First-principles data

When cubic Li2Ni3F8 [#212] is calculated with DFT-r2SCAN, the ρ is 3.91 g cm⁻³, the energy above the lowest-energy combination of other phases is 39 meV per atom and the cohesive energy (E_coh) is 4.36 eV per atom.
When tetragonal YB2C2 [#127] is calculated with DFT-r2SCAN, the lowest principal value of ρe-ph at 300 K from r2SCAN with any correction for spin-orbit interaction is 16.70 uOhm cm.
When tetragonal CaCd3Se4 [#121] is calculated with DFT-HSE06, the computed VBM–CBM gap is 2.20 eV.
When CdGeN2 [Pna21] is calculated with r2SCAN's bands fitted to HSE06's (with spin-orbit coupling), the Eg used (HSE06+SOC) is 2.31 eV.
We ran DFT-r2SCAN on the rhombohedral ZrFe3 (01-18) surface [#166] and found that its WF is 3.83 eV.
When the tetragonal In4SnSe8 (210) surface [#81] is calculated with r2SCAN+rVV10, the E_surf is 0.59 J/m^2.
When orthorhombic TaWB [#63] is calculated with DFT-r2SCAN, the second-highest principal plasma energy divided by the highest is 0.99, the integrated solar absorptance A_sol of an optically flat surface is 43 %, the visible light transmission (VLT) at 10 nm film thickness is 21 %, the localized surface plasmon resonance quality factor −ε1/ε2 at 633 nm is 0.00, the reflectance R at λ = 633 nm is 53 % and the 633 nm reflectivity contrast between light polarizations is 2 points.
We ran r2SCAN+rVV10 on monoclinic Bi3SeS3 [#11] and found that its lowest principal plasma energy is 0.76 eV, its second-highest principal plasma energy divided by the highest is 0.73, its integrated solar absorptance A_sol of an optically flat surface is 50 %, its visible light transmission (VLT) at 10 nm film thickness is 19 %, its localized surface plasmon resonance quality factor −ε1/ε2 at 633 nm is 0.00 and its reflectance R at λ = 633 nm is 44 %.